Calculated properties

Within r2SCAN+rVV10, rutile IrO₂(110) grown on δ-NbN(100) is found to have a work per unit area to separate the interface into two free surfaces of 3.65 J/m^2, a minimum distance across the interface d_min of 1.94 Å and a Φ(film) − Φ(substrate) of 2.79 eV.
Within r2SCAN+rVV10, 2L-ZrSeS (remark: this method failed a lab check: work of separation) is found to have an energy per unit area required to separate the layers of 0.278 J/m^2.
tetragonal ZnGeAs₂(100) grown on orthorhombic CaZrO₃(010) was studied in r2SCAN+rVV10, where its work per unit area to separate the interface into two free surfaces equals 1.19 J/m^2, its minimum distance across the interface d_min equals 1.80 Å and its interfacial dipole energy equals 0.638 eV.
GaSe(0001) [P6₃/mmc] grown on tetragonal SnO₂(100) was studied in r2SCAN+rVV10, where its work per unit area to separate the interface into two free surfaces equals 0.324 J/m^2, its minimum distance across the interface d_min equals 3.09 Å and its interfacial dipole energy equals -0.804 eV.
Within r2SCAN+rVV10, tetragonal Sn(100) grown on fcc Pd(110), fit 4 is found to have a work per unit area to separate the interface into two free surfaces of 3.43 J/m^2, a minimum distance across the interface d_min of 2.56 Å and a Φ(film) − Φ(substrate) of -0.733 eV.
Within r2SCAN+rVV10, P63/mmc YSF(0001) on Immm K2PtS2(011) is found to have a work per unit area to separate the interface into two free surfaces of 0.744 J/m^2, a minimum distance across the interface d_min of 2.46 Å and an interfacial dipole energy of 1.48 eV.
Within r2SCAN+rVV10, R-3m CaCN2(01-12) on R-3m Sb2Te3(0001) is found to have a work per unit area to separate the interface into two free surfaces of 0.322 J/m^2, a minimum distance across the interface d_min of 3.32 Å and an interfacial dipole energy of -0.221 eV.
Within r2SCAN+rVV10, cubic RuAl(110) grown on tetragonal CuGaTe₂(110) (remark: this method failed a lab check: work of separation) is found to have a work per unit area to separate the interface into two free surfaces of 2.16 J/m^2.
Within r2SCAN+rVV10, Fm-3m Pt(100) on P4/nmm PrOBr(001), fit 2 (remark: this method failed a lab check: work of separation) is found to have a work per unit area to separate the interface into two free surfaces of 0.706 J/m^2.
Within r2SCAN+rVV10, rhombohedral CrGeTe₃(0001) grown on trigonal ZrSe₂(0001) is found to have a work per unit area to separate the interface into two free surfaces of 0.331 J/m^2, a minimum distance across the interface d_min of 3.89 Å and an interfacial dipole energy of -0.624 eV.
monoclinic Y₂MoO₆(010) grown on rhombohedral Al₂O₃(112̄3) was studied in r2SCAN+rVV10, where its work per unit area to separate the interface into two free surfaces equals 1.52 J/m^2, its minimum distance across the interface d_min equals 1.73 Å and its interfacial dipole energy equals 0.182 eV.
Within r2SCAN+rVV10, Pn-3m Cu2O(110) on P-43n Ag3PO4(110) is found to have a work per unit area to separate the interface into two free surfaces of 1.48 J/m^2, a minimum distance across the interface d_min of 1.83 Å and an interfacial dipole energy of -0.215 eV.